DFT results

Compound	Space group	Theory	Poisson's ratio (Hill)	Longitudinal wave speed c$_L$ in a polycrystal [km/s]	Transverse sound velocity v$_t$ of the polycrystalline aggregate [km/s]	Debye temperature derived from elastic moduli [K]	experiment
Au2AgPdIn2	C2	MACE-MPA-0 (machine-learned potential)	0.406	3.180	1.262	160.0	-
tetragonal NbZrN	P4/nmm, tetragonal	DFT-PBEsol	0.335	6.297	3.135	429.5	-
Rb3RhH6	Fm-3m	DFT-PBEsol	0.249	3.442	1.989	260.9	-
tetragonal SrLaCo$_2$N$_2$	P$\bar{4}$m2, tetragonal	DFT-HSE06	0.312	5.582	2.917	384.5	-
pyrite-type MgSe$_2$	Pa$\bar{3}$, cubic	PET-OMAD-S (machine-learned potential)	0.272	4.372	2.447	289.2	-
Rh2CoNi	C2/m	DFT-PBEsol	0.272	6.197	3.469	499.1	-
A15 Nb$_3$Ir	-	PET-OMAD-S (machine-learned potential)	0.318	5.227	2.701	352.0	Debye temperature = 377 K (A15)
cubic TiRu$_2$	Fd$\bar{3}$m, cubic	HISS+SOC	0.436	5.741	1.927	266.3	-